When the reaction C6H6N* + H2 → aniline + H* at a full inhibitor layer of aniline (bound by aniline + OH* → C6H6N* + H2O; 4.5 per nm²) on amorphous Al2O3 with 7.2 OH per nm² (1.11 nm² cell) is calculated with r2SCAN+rVV10 (remark: one patch of a glass that a learned potential made; the slab has a lower form), the d_TS(H–N) of the bond formed in the reaction is 1.59 Å, the d_TS(H–Al) of the bond formed in the reaction is 1.84 Å, the transition-state distance of the cleaved H-H bond is 0.84 Å, the shorter of the two scissile nitrogen–aluminum bond distances at the transition state is 1.95 Å, the nitrogen–aluminum distance in the transition state for the longer of the two such bonds broken in the reaction is 2.92 Å and the lower limit on the imaginary-mode wavenumber at the TS is 399 cm-1.

We ran PBEsol (partly with r2SCAN force constants) + T-matrix and Boltzmann transport on Zn incorporated on the Si sublattice in beta-Si3N4 (charge -2, no free-carrier scattering, averaged over directions) (remark: the same calculation in r2SCAN missed its lab check on dopants that give free carriers; the defect's scattering is probably a little low; may not be converged in the phonon mesh; this method makes the pure crystal's conductivity far too high) and found that its lattice thermal conductivity (LTC) with 1 × 10^17 defects/cm^3 at T = 300 K is 162 W m⁻¹ K⁻¹, its κ_ph (T = 300 K, n_def = 1 × 10¹⁸ cm⁻³) is 158 W m⁻¹ K⁻¹, its 300 K lattice thermal conductivity at a defect density of 1E19 cm-3 is 128 W m⁻¹ K⁻¹ and its lattice thermal conductivity κ_L (300 K, 1e20 defects/cm³) is 64.6 W m⁻¹ K⁻¹.

When CHF3 on pristine rutile-type TiO2(110) (coverage 0.87 per nm², intact) is calculated with rev-vdW-DF2//r2SCAN+rVV10 (remark: not checked against measurements; depends on the slab's thickness), the adsorption energy E_ads (negative = exothermic) is -0.48 eV.

When Sc-doped layered hexagonal GaN (25% of cation sites, layers held flat) (clamped to the wurtzite phase's (0001) plane at -1% biaxial strain, one quasi-random Ga36Sc12N48 cell) is calculated with r2SCAN+rVV10, the ECN of Ga is 3.1, the average first-shell bond length of Ga is 1.840 Å, the ECN of Sc is 3.9, the average first-shell bond length of Sc is 2.024 Å, the ECN of N is 3.1 and the average first-shell bond length of N is 1.873 Å.

When the loss of one H atom from adsorbed AlHF2 to the Ru(0001) surface, leaving AlF2* and H* is calculated with RPBE//rev-vdW-DF2, the activation energy (E_a) relative to the adsorbed reactant state is 0.07 eV and the transition-state energy referenced to the vapour-phase reactant is -1.71 eV.

When a surface O atom (bonded to Si, and to C of the adsorbate; 2.2 Å below the adsorbate-free surface's top heavy atom) beside reacted C2H4 (inserted into a surface Si-O bond) on amorphous SiO2 with 4.1 OH groups/nm² (coverage 0.69 per nm²) is calculated with r2SCAN+rVV10 (remark: one small patch, and a learned potential made the glass; the surface is metastable, as it has a lower form; other products may be lower), the length of the O–Si bond is 1.63 Å and the interatomic distance of the O-C bond (substrate to adsorbate) is 1.44 Å.

We ran DFT-r2SCAN on an O atom (bonded to 2 In and 1 Zn; 3.95 Å from the defect) at interstitial H (charge -1; as a hydroxyl; nearest metals In at 2.4 Å, In at 2.5 Å, Zn at 2.6 Å, Zn at 2.8 Å and Ga at 3.1 Å) in low-density amorphous InGaZnO4 (5.24 g/cm³) (remark: not checked against measurements; a learned potential made the glass; metals trap two of the electrons, and in HSE06 such forms are almost never as stable as charge +1; includes a lasting rearrangement of the glass; without the cell's charged background, about 0.2 eV higher per unit of positive charge; with the core hole its sign may differ) and found that its O 1s binding energy shift without final-state effects, relative to the O average in the defect-free film is -0.14 eV and its initial-state O 1s core-level shift (CLS) from the same atom's binding energy in the pristine structure is -0.35 eV.

When the reaction C5H14NSi* + H2O → SiMe3(NMe2) + OH* at a full inhibitor layer of (dimethylamino)trimethylsilane (bound by SiMe3(NMe2) → SiC5H14N* + ½ H2; 2.0 per nm²) on pristine Mo(110) (1.54 nm² cell) is calculated with optB88-vdW//r2SCAN+rVV10 (remark: r2SCAN+rVV10 missed its lab check on layers' densities and losses), the energy of the transition state with respect to the separated reactants is 0.16 eV, the E(adsorbed products) − E(separated reactants) is -0.81 eV, the overall reaction energy, separated reactants to separated products is 0.39 eV, the overall reaction energy, separated reactants to separated products (annealed surface) is -0.07 eV and the desorption energy E_des of the gas-phase product is 1.19 eV.

When the intermediate in the aqueous cleavage of the Si-C bond of Si(OH)3-CH2SiH3 (a cluster model of SiC or SiCO) by two HF (3 further explicit waters, etchant at 1 mol/L, its parts already together, associative path; at this point: adduct) is calculated with ωB97M-V/SMD//B3LYP-D4, the Si(central)–C(leaving) Wiberg index is 0.76, the net atomic charge of the silicon centre from intrinsic atomic orbitals is 1.81 e, the IAO charge on the leaving C is -1.11 e and the Wiberg index of the Si–F bond just formed is 0.45.

When the dissociation of gaseous AlBr3(C2H4)⁺ into AlBr2(C2H4) and Br⁺ is calculated with ωB97M-V//ωB97X-D3(BJ) (remark: not checked against measurements), the 0 K dissociation energy is 5.72 eV.

We ran DFT-PBEsol on sphalerite-structure Al0.67Sc0.33N:(Mg,Hf) with 8.33 at.% Mg and 8.33 at.% Hf relative to all cations (stress-free, one quasi-random Al24Sc16Hf4Mg4N48 cell) (remark: not checked against measurements) and found that its a-axis length is 4.606 Å.

We ran rev-vdW-DF2//r2SCAN+rVV10 on a neutral Si atom on Ge's site in Ge(001)-2x1:Cl (1.28 nm² cell) (remark: r2SCAN+rVV10 missed its lab check) and found that its E_seg, 9th → 1st (outermost) layer (negative if favorable) is -0.33 eV, its segregation energy from layer 9 to layer 2, negative if favorable is 0.03 eV, its E_seg, 9th → 3rd layer, between dimer rows (negative if favorable) is 0.03 eV, its energy of the atom in the third layer under a dimer row relative to the ninth layer is -0.02 eV, its E_seg, 9th → 4th layer, between dimer rows (negative if favorable) is 0.04 eV and its ΔE_seg (L9 → L4, sub-dimer-row site), <0 favourable is -0.04 eV.

When an ordered alloy with Sn on 1 of 8 Si sites in Si [Fd-3m] (neutral Si7Sn cell of symmetry P-43m, in tension along [111], other stresses relaxed) is calculated with DFT-PBEsol, the true tensile stress σ at ε = 1% is 1.52 GPa, the true tensile stress σ at ε = 2.5% is 3.75 GPa, the true tensile stress σ at ε = 5% is 7.26 GPa, the true tensile stress σ at ε = 7.5% is 10.4 GPa, the true tensile stress σ at ε = 10% is 13.2 GPa and the true tensile stress σ at ε = 12.5% is 15.4 GPa.

We ran DFT-HSE06 on P on O's site in monoclinic HfO2 [P21/c] (threefold O site, charge +5, P relaxed off the site, like an interstitial beside a vacancy) and found that its on-site force constant of P along the softest direction is 37.8 eV/Å², its P self-force constant in the principal direction of intermediate stiffness is 41.2 eV/Å² and its maximum principal value of the onsite force-constant tensor Φ_ii of the phosphorus atom is 51.1 eV/Å².

When gaseous TaCl2Br2 (name: dibromodichlorotantalum) is calculated with ωB97M-V without VV10//ωB97X-D3(BJ) (remark: not checked against measurements), the isotropic static electronic polarizability is 17.2 Å3.

We ran HSE06 on r2SCAN geometries on an O atom (bonded to 3 In and 1 Zn; 3.03 Å from the defect) at an O vacancy holding one H (charge +1; as H on metal; the missing O was bonded to 2 In and 1 Ga; nearest metals In at 2.0 Å, In at 2.4 Å, Ga at 2.4 Å, Ga at 3.2 Å and Zn at 3.5 Å) in amorphous In-Ga-Zn oxide (In:Ga:Zn = 3:1:2) (remark: such values missed their lab check; a learned potential made the glass) and found that its electric quadrupole coupling constant C_Q of the O-17 nucleus is -2.88 MHz.

We ran HSE06 on r2SCAN+rVV10 geometries on monoclinic (P21/c) Hf0.5Zr0.5O2 with Y on 3.12% of the cation sites and Ta on 3.12% of the cation sites (stress-free, one quasi-random Hf15Zr15YTaO64 cell) (remark: not checked against measurements) and found that its ΔE relative to the polar Pca2_1 phase is -61.6 meV per formula unit.

When fluorine incorporated in place of oxygen in an amorphous In-Zn-O network (In-to-Zn ratio of 1 to 1) (at an O site originally bonded to Zn at 1.97 Å, In at 2.17 Å, In at 2.17 Å, In at 2.22 Å, Fermi level at the conduction band minimum, against ½F2 and ½O2) is calculated with DD-PBE0 (remark: a learned potential made the glass; not checked against measurements; one site in one model), the E_f (q = +1) is -1.19 eV.

When sphalerite-structure GaN:(Ca,Si) with 4.17 at.% Ca and 4.17 at.% Si relative to all cations (stress-free, one quasi-random Ga44Ca2Si2N48 cell) is calculated with DFT (LDA) (remark: not checked against measurements), the total energy difference with respect to the wurtzite phase is 24.8 meV per formula unit.

When a near-interface N dangling bond back-bonded to two Ga and one Al for SiO2 on polar Al0.25Ga0.75N faces (0.8 Å into the Al0.25Ga0.75N from interface 2, the N face, (000-1), of Al0.25Ga0.75N against SiO2, total charge 0, reaction: N• + H2 → N-H + H) is calculated with DFT-HSE06 (remark: one path at one site in one model; the start is hardly a minimum; the reactants have a lower arrangement; not checked against measurements), the IS energy referenced to the separated reactants, neutral dangling bond and gas-phase H2 is 0.63 eV.

We ran ωB97M-V//ωB97X-D3(BJ) on dissociative electron attachment to gas-phase CuCl(N2) yielding Cl⁻ and Cu(N2) (remark: not checked against measurements; a ligand is only loosely held, with no true bond) and found that its thermochemical threshold at 0 K is 1.16 eV.

When the reaction WCl5 → WCl4* + Cl* on pristine Co(0001) (0.84 nm² cell) is calculated with r2SCAN+rVV10 (remark: not checked against measurements; its electronic state is in doubt), the ΔE, separated reactants → adsorbed products, annealed surface is -4.63 eV.

We ran DFT-r2SCAN on wurtzite ZnO containing 16.7 at.% magnesium relative to total cations ((0001) film at 0% biaxial strain, one quasi-random Zn40Mg8O48 cell) (remark: not checked against measurements) and found that its electromechanical coupling coefficient k_t² is 9.5 %.

When a Mo atom (in C4MoO4; bonded to 4 C and O, and to 4 Rh of the surface) of reacted Mo(CO)6 (split into C4MoO4 (on Rh) and 2 × CO (on Rh)) on bare Rh(111) surface (coverage 1.01 per nm²) is calculated with r2SCAN ΔSCF on r2SCAN+rVV10 geometries (remark: its lab check passed, but had no case like this; its calibration, in a metal, may not carry over; other products may be lower; less sure for a transition metal in a compound), the Mo 3d5/2 binding energy (referenced to the Fermi level, calibrated to one measured line) is 227.49 eV.

When Y on Sb's site in rhombohedral Sb2Te3 [R-3m] is calculated with DFT-HSE06 (remark: this method missed its lab check), the sole stable charge state is 0.00 e.

We ran r2SCAN+rVV10 on (Zn, Ti)-codoped Al0.67Sc0.33N in the rocksalt structure (4.17% and 4.17% of cation sites, respectively) (stress-free, one quasi-random Al28Sc16Ti2Zn2N48 cell) (remark: this method missed its lab check) and found that its total energy difference with respect to the wurtzite phase is 88.0 meV per formula unit.

When a single Mo adatom on one layer of pseudomorphic Pd on Cu(100) is calculated with transition-state theory on r2SCAN+rVV10 (remark: not checked against measurements; the adatom is metastable, as it's lower once it enters or rearranges the surface; the adatom is partly embedded, or the surface buckles under it; probably depends on the cell's size; functionals disagree on its spin; the added element's arrangement is assumed; the prefactor is assumed, and may be tenfold off), the site-exchange rate per path with a top-layer atom, 25 °C is 15000 s⁻¹, the site-exchange rate per path with a top-layer atom, 100 °C is 720000 s⁻¹, the site-exchange rate per path with a top-layer atom, 250 °C is 6.2e+07 s⁻¹ and the site-exchange rate per path with a top-layer atom, 400 °C is 7.3e+08 s⁻¹.

When one Ti atom replacing one Si atom 0.6 Å under the Si-terminated (111) face of TiSi2 in the C54 structure (axes a < b < c) is calculated with r2SCAN+rVV10 on rescaled rev-vdW-DF2 geometries (remark: the same calculation in rev-vdW-DF2 missed its lab check on pure metals; the clean surface is partly reconstructed), the E_f(Ti_Si) with respect to solid Ti and Si is 1.37 eV and the segregation energy ΔE_seg referenced to a like site 4.4 Å beneath the surface (negative values favour this site) is 0.62 eV.

When interstitial N at the (011) twin boundary in MnP-type NiSi (1.51 solute atoms per nm²) is calculated with DFT-r2SCAN, the nearest-neighbour N–Si spacing (minimum) is 1.73 Å, the nearest-neighbour N–Ni spacing (minimum) is 1.93 Å, the net atomic charge of the N solute from Bader analysis is -1.96 e and the change in grain boundary normal expansion with respect to the clean boundary is 0.18 Å.

We ran LAK + Boltzmann transport with a constant mean free path on Heusler ScCu2Ga [Fm-3m] (r2SCAN structure) (remark: the same calculation in r2SCAN missed its lab check) and found that its initial slope dρ_H/dB of the ordinary Hall resistivity at 295 K (negative if electron-like) is 2.72 ×10⁻¹⁰ m³/C.

When polar orthorhombic (Pca21) ZrO2 with La on 6.25% of the cation sites, Ga on 6.25% of the cation sites and compensating vacancies on 3.12% of the O sites (stress-free, one quasi-random Zr28La2Ga2O62 cell, single domain, axis 1 the long one and 3 along the polarization as counted from fluorite) is calculated with DFT-r2SCAN (remark: not checked against measurements; the polar phase is strongly distorted), the e33 is -0.83 C m⁻², the e31 is 0.19 C m⁻², the e32 is -2.15 C m⁻², the e15 is -0.08 C m⁻² and the e24 is 0.92 C m⁻².

We ran LC-ωPBE-D3(BJ)/SMD//B3LYP-D4 on the oxidation of the silicon–hydrogen bond of SiH2F-H with H2O2 in aqueous medium (3 further explicit waters, etchant at 1 mol/L, multistep oxidation) (remark: this method missed its lab check; no saddle was found, so a constrained structure stands in for it; in ωB97M-V/SMD it lies below a neighboring minimum, so is no barrier from that side) and found that its activation free energy from the separated reactants to the first transition state (Si–O bond formation) at 25 °C is 24.6 kJ mol⁻¹.